{"compound": "monoclinic SnHgCu2TeS3", "space_group": "Cm", "system": "mobile electrons", "method": "HSE06+SOC", "Seebeck coefficient (1e+18 cm⁻³ doping, 300 K) [μV/K]": -208, "Seebeck coefficient (1e+19 cm⁻³ doping, 300 K) [μV/K]": -70, "Seebeck coefficient (1e+20 cm⁻³ doping, 300 K) [μV/K]": -40}
{"compound": "tetragonal ZnCdSi2As4", "space_group": "I-4", "method": "r2SCAN", "highest lattice vibrational frequency [1/cm]": 412, "highest LO phonon frequency at Γ [1/cm]": 402, "average phonon frequency [1/cm]": 204, "Debye temperature from the first moment of the phonon density of states [K]": 392, "widest gap in the phonon density of states [1/cm]": 121, "ZPE [meV atom⁻¹]": 38.0}
{"compound": "stillwellite-type SrBPO5", "method": "r2SCAN", "highest lattice vibrational frequency [1/cm]": 1269, "highest LO phonon frequency at Γ [1/cm]": 1269, "average phonon frequency [1/cm]": 538, "Debye temperature from the first moment of the phonon density of states [K]": 1033, "widest gap in the phonon density of states [1/cm]": 42, "ZPE [meV atom⁻¹]": 100.1}
{"compound": "tetragonal ZrHfGe2O8", "space_group": "I-4m2", "method": "r2SCAN", "F_vib(50 K) [meV atom⁻¹]": 75, "F_vib(100 K) [meV atom⁻¹]": 74, "F_vib(200 K) [meV atom⁻¹]": 66, "F_vib(298 K) [meV atom⁻¹]": 51, "F_vib(600 K) [meV atom⁻¹]": -29, "F_vib(1000 K) [meV atom⁻¹]": -189}
{"compound": "elpasolite GaKRb2F6", "system": "hole transport", "method": "HSE06+SOC", "remark": "The holes are so heavy that they may hop rather than move in bands, which the calculation assumes", "Seebeck coefficient (1e+18 cm⁻³ doping, 900 K) [μV/K]": 933, "Seebeck coefficient (1e+19 cm⁻³ doping, 900 K) [μV/K]": 734, "Seebeck coefficient (1e+20 cm⁻³ doping, 900 K) [μV/K]": 536, "Seebeck coefficient (1e+21 cm⁻³ doping, 900 K) [μV/K]": 337}
{"compound": "Li2CuW2O8", "space_group": "P-1", "system": "at 600 K", "method": "r2SCAN", "lattice thermal conductivity κL of an individual 100 nm crystallite along the a axis [W/m·K]": 2.3, "lattice thermal conductivity κL of an individual 100 nm crystallite along the b axis [W/m·K]": 2.5, "κL along c in a single 100 nm grain [W/m·K]": 2.1}
{"compound": "tetragonal ScYN2", "space_group": "P4/mmm", "method": "HSE06+SOC", "intrinsic σ/τ along the a axis at 600 K [×10¹⁸ per Ω m s]": 0.00069, "intrinsic σ/τ along the a axis at 900 K [×10¹⁸ per Ω m s]": 0.030, "c-axis electrical conductivity per relaxation time σ/τ of the undoped material at 600 K [×10¹⁸ per Ω m s]": 0.00072, "c-axis electrical conductivity per relaxation time σ/τ of the undoped material at 900 K [×10¹⁸ per Ω m s]": 0.032}
{"compound": "rhombohedral WS2", "method": "r2SCAN+rVV10 and r2SCAN", "electron polaron coupling constant α": 0.002, "conduction-band polaron binding energy [meV]": 0.11, "polaron mass for electrons [m_e]": 0.58, "hole Fröhlich parameter αh": 0.003, "polaronic binding energy of a hole [meV]": 0.12, "polaron mass for holes [m_e]": 0.66}
{"compound": "orthorhombic VNa3OS3", "space_group": "Cmc21", "system": "hole transport", "method": "HSE06+SOC", "Seebeck coefficient (1e+18 cm⁻³ doping, 300 K) [μV/K]": 627, "Seebeck coefficient (1e+19 cm⁻³ doping, 300 K) [μV/K]": 429, "Seebeck coefficient (1e+20 cm⁻³ doping, 300 K) [μV/K]": 237, "Seebeck coefficient (1e+21 cm⁻³ doping, 300 K) [μV/K]": 75}
{"compound": "BaSi4O9", "space_group": "P-6c2", "system": "at 600 K", "method": "r2SCAN", "median speed of heat-carrying phonons along the lowest-κ direction [km/s]": 2.1, "median lifetime of heat-carrying phonons along the direction of lowest thermal conductivity [ps]": 3.2}
{"compound": "orthorhombic HfCr3Cu2S8", "space_group": "Pmna", "system": "T = 300 K", "method": "r2SCAN", "remark": "metallic, and in good metals electrons carry most of the heat; the lattice part leaves out scattering by electrons, so may be too high", "phonon thermal conductivity [W/m·K]": 7.8, "phonon thermal conductivity of the isotopically pure crystal [W/m·K]": 7.8, "lattice thermal conductivity including grain-boundary scattering (100 nm grains) [W/m·K]": 2.9, "phonon thermal diffusivity [mm²/s]": 3.8, "CV [MJ/(m³ K)]": 2.07, "heat-capacity-weighted anharmonic linewidth-to-frequency ratio in percent": 1.3}
{"compound": "orthorhombic Ba5B3O9Cl", "space_group": "C2221", "method": "r2SCAN", "remark": "signs depend on the cell's orientation", "ionic Pockels coefficient r63 [pm/V]": -0.38, "ionic Pockels coefficient r52 [pm/V]": -0.19, "ionic Pockels coefficient r41 [pm/V]": -0.28}